Q: What does r²SCAN+rVV10 give for In3LaCl6 (P21/c, no. 14)?
A: The mean atomic volume is 31 Å^3/atom.

Q: What does r²SCAN give for PdNb8 (I4/mmm, no. 139)?
A: The mean atomic volume is 18 Å^3/atom.

Q: What does r²SCAN give for Mn4Zr3Ge4 (Immm, no. 71)?
A: The magnetization M is 0.0 μB per atom.

Q: What does r²SCAN+rVV10 shifted to the HSE06 gap give for SnY2Rb2S6 (C2/m, no. 12)?
A: The refractive index in the long-wavelength limit is 2.20, the optical dielectric constant is 4.84, the real refractive index (589 nm) is 2.35, the long-wavelength birefringence is 0.155, the birefringence value (Δn) at λ = 589 nm is 0.245 and the direct-transition absorption onset at α = 1 × 10⁴ cm⁻¹ is 2.72 eV.

Q: What does r²SCAN+rVV10 give for Au3Sm3Sb4 (I-43d, no. 220)?
A: The antimony electric field gradient (Vzz) is -23.6 ×10²¹ V/m², the quadrupole asymmetry parameter for antimony is 0.00, the Sb quadrupolar coupling constant CQ (absolute value) is 310 MHz and the Sb NQR frequency ν_NQR (highest line) is 93.1 MHz.

Q: What does r²SCAN give for AgY3 (Immm, no. 71)?
A: The ωp is 3.07 eV, the rms band velocity at the Fermi level is 2.94 ×10⁵ m/s, the bulk resistivity × electron mean free path is 17.6 ×10⁻¹⁶ Ω m², the minimum plasma frequency is 2.74 eV, the largest intraband plasma frequency is 3.47 eV and the product of resistivity and electron mean free path along the most favourable axis is 15.7 ×10⁻¹⁶ Ω m².

Task: estimate the r²SCAN result for AlZrHf6 (Amm2, no. 38).
Answer: heat of formation -0.1 eV atom⁻¹

Q: What does r²SCAN+rVV10 give for Sn2ScNaF8 (P-1, no. 2)?
A: The Sc 3d electron count per atom (filled states) is 1.0, the occupied Sc 3d band centre relative to the VBM is -4.32 eV, the Sn 5s electron count per atom (filled states) is 1.7, the occupied Sn 5s band centre relative to the VBM is -2.97 eV, the Sn 5p electron count per atom (filled states) is 0.9 and the occupied Sn 5p band centre relative to the VBM is -3.29 eV.

Q: What does r²SCAN give for NbTa10 (C2/m, no. 12)?
A: The single-crystal elastic constant C44 is 70.0 GPa, the single-crystal elastic constant C55 is 65.5 GPa, the single-crystal elastic constant C66 is 68.1 GPa, the single-crystal elastic constant C15 is 4.6 GPa, the single-crystal elastic constant C25 is -0.3 GPa and the single-crystal elastic constant C35 is -4.3 GPa.

Task: estimate the r²SCAN result for Ca2Au8Zn3Ga (C222).
Answer: ε′(633 nm) -17 and dielectric loss factor ε″ at 633 nm wavelength 20

Task: estimate the r²SCAN result for PaGdRa2O6 (Fm-3m, no. 225).
Answer: Nv at 300 K 2.9e+20 cm^-3, energy separation to the next valence band of the same spin 0.00 eV and energy offset to the valence-band maximum of the other spin channel 0.33 eV

Task: estimate the r²SCAN result for BaPdPt (Imma).
Answer: single-crystal elastic constant C11 163 GPa, single-crystal elastic constant C12 65.0 GPa, single-crystal elastic constant C13 79.1 GPa, single-crystal elastic constant C22 140 GPa, single-crystal elastic constant C23 80.4 GPa and single-crystal elastic constant C33 131 GPa